At the MACE-MPA-0 (machine-learned potential) level, Mg2CdZnO4 (Pm) shows a mean atomic volume of 13.3 Å^3/atom.

At the LDA (VWN) level, HfTi₂CN₂ (P3m1, no. 156) shows a density of states within about 0.2 eV of the Fermi energy of 0.356 states/eV per atom.